compound & space group & system & method & remark & result \\
\hline
wurtzite GaN & - & Fe$_{Ga}$-Sn$_{Ga}$ complex, charge +1, spin 5/2, about Cs symmetry, nucleus: Ga with 4 N at 1.94 to 1.95 Å, 3.17 Å from the atom with the most spin, mean of 2 alike & DD-PBE0 on HSE06 geometries & the isotropic part lacks core polarization & isotropic ⁶⁹Ga hyperfine coupling a 6.26 MHz; axial ⁶⁹Ga hyperfine coupling b (A∥ = a + 2b) 1.03 MHz \\
MoSi$_{2}$ & I4/mmm & Si_Mo–V_Mo defect complex & r²SCAN & not checked against measurements; a lower path may exist & migration volume (along c) 13.0 Å³; Vineyard attempt frequency (along c) 220 THz; magnitude of the saddle's imaginary frequency (along c) 4.8 THz \\
amorphous In-Ga-Zn oxide (In:Ga:Zn = 2:1:2) & - & O atom (bonded to 2 Ga and 2 Zn; 3.08 Å from the defect) at an O vacancy (charge +2; the missing O was bonded to 2 In and 1 Zn; nearest metals In at 2.2 Å, In at 2.3 Å, Zn at 2.5 Å, Zn at 2.9 Å and Ga at 3.5 Å) & r²SCAN & such values missed their lab check; a learned potential made the glass & quadrupole coupling C_Q of ¹⁷O -3.20 MHz; field-gradient asymmetry η 0.25 \\
GaMe3 adsorbed on Si(111), with one F on each top Si atom & - & adsorbed without dissociation, 0.87/nm² & r2SCAN+rVV10 & an idealized termination & net Bader charge on the adsorbate 0.03 e; vacuum level shift on adsorption 0.09 eV \\
α-In$_{2}$Se$_{3}$-structured In$_{2}$S$_{3}$ bilayer, back to back with the fourfold sides outermost, AbBcA BaCcB → AbBcA CbAaC sliding & - & in-plane lattice strained +4% along both axes, site letters run upward, cations lowercase and anions uppercase & DFT-LDA & not checked against measurements; a change to the β form may be easier than sliding & sliding barrier 33.10 meV per unit cell; sliding barrier per area 2.416 meV/Å² \\
glassy SiO_x at x = 1.5 (Si$_{44}$O$_{66}$ structural model) & - & reaction Si-O + H2 → Si-H + H-O of one molecule with one Si-O bond, lowest value found among bonds of this type & rev-vdW-DF2 on r2SCAN+rVV10 geometries & the same calculation in r2SCAN+rVV10 missed its lab check on reaction energies; the glass is a bond-switching model & reaction energy (from the free gas and the empty glass, negative if favourable) 0.62 eV \\
H$_{3}$PO$_{4}$-induced splitting of the Si–N bond in a water-solvated silicon nitride cluster (Si(NH$_{2}$)$_{3}$-NH$_{2}$) & - & A-type (associative) path, +1 explicit H2O, 1 M etchant & r2SCAN-D4/SMD//B3LYP-D4 & this method missed its lab check & Gibbs energy of the reactant complex relative to the separated reactants (25 °C) -36.6 kJ/mol; Gibbs energy of the first transition state relative to the separated reactants (Si-O forms and H transfer, 25 °C) -13.0 kJ/mol; Gibbs energy of the intermediate relative to the separated reactants (adduct, 25 °C) -100.3 kJ/mol; Gibbs energy of the second transition state relative to the separated reactants (Si-N breaks, 25 °C) -56.9 kJ/mol; Gibbs energy of the product complex relative to the separated reactants (25 °C) -142.7 kJ/mol \\
reaction TiCpCl3* → TiCl3* + (Cp)* on Al-terminated Al3Ti(110) precovered with 7.1 CH3 per nm² & - & in-plane cell area 1.4 nm² & rev-vdW-DF2 & this method missed its lab check on clean surfaces' barriers; an adsorbed state may be short-lived; the layer has a lower arrangement that the search missed; the program warned about an electronic state; the layer rearranges into a lower form than its reference; the search may have missed a lower arrangement of the layer; the layer is metastable; only an estimate, as no saddle converged & activation barrier from the adsorbed reactant 3.58 eV \\
rutile GeO$_{2}$ (P42/mnm) containing 2.2×10²¹ cm⁻³ substitutional F on O sites (3.12% site fraction) & - & neutral dopants on a regular lattice, r2SCAN cell of the dopant-free crystal, SOC off & r²SCAN & the same calculation in HSE06 missed its lab check & calculated change in the band gap (undoped host with as many electrons in jellium) 0.002 eV; rise of the absorption edge (undoped host with as many electrons in jellium) 1.876 eV; optical effective mass (undoped host with as many electrons in jellium) 0.556 m_e; unscreened plasma energy (undoped host with as many electrons in jellium) 2.36 eV \\
B- and P-doped silica glass with B:P:Si = 3:2:14 (simulated as Si$_{28}$B$_{6}$P$_{4}$O$_{75}$) & - & reaction Si-O + HCl → Si-Cl + H-O of one molecule with one Si-O bond, 3 typical bonds, averaged & PBE0-D3(BJ) on r2SCAN+rVV10 geometries & barely checked against measurements; the glass is a bond-switching model; probably about 0.2 eV too low, to judge by coupled cluster on molecules; at some sites the attacked bond doesn't fully break & transition-state energy (relative to the free gas and the empty glass) 1.59 eV; activation barrier (from the molecule's lowest state beside the bond) 1.97 eV \\
near-interface Ge dangling bond with three Ge back-bonds at Al$_{2}$O$_{3}$/Ge(001) & - & 0.6 Å into the Ge from interface 2, the lower (001) face of Ge against Al2O3, total charge 0, reaction: among the atoms of Ge• + HCl, a step that breaks O-Al, Al-Cl, O-H and Al-Cl and forms Ge-Cl, Ge-H and Al-O & LC-ωPBE & one path at one site in one model; not checked against measurements & energy of the initial state relative to the neutral dangling bond alone and HCl in the gas -1.21 eV; energy of the final state relative to the neutral dangling bond alone and HCl in the gas 0.89 eV \\
intermediate in the aqueous cleavage of the Si-Cl bond of Si(SiH3)3-Cl (a cluster model of silicon after a halogen's etch) by HF2⁻ & - & 2 further explicit waters, etchant at 1 mol/L, associative path; at this point: adduct & ωB97M-V/SMD//B3LYP-D4 & - & Si-Cl Wiberg bond order (bond to the leaving group) 0.25; intrinsic atomic orbital charge on the central Si 0.47 e; intrinsic atomic orbital charge on the leaving Cl -0.71 e; Si-F Wiberg bond order (new bond) 0.46 \\